Simulation summary

Compound  System  Method  Remark  Defect formation energy at the lowest-energy site, q = +1 [eV]  E_form at the most stable site (q = -1, hydride only for q = -1) [eV]
interstitial H in amorphous In-W-Zn oxide (In:W:Zn = 3:1:2)  155-atom sample no. 6, Fermi level at the conduction band minimum, against ½H2  DD-PBE0  a learned potential made the glass; not checked against measurements  -0.27  -0.65